## KAcCdSe3 (P21/m, No. 11)
r2SCAN+rVV10 results
Cd–Se nearest-neighbor distance: 2.59 Å
Ac–Se nearest-neighbor distance: 3.07 Å
K–Se nearest-neighbor distance: 3.34 Å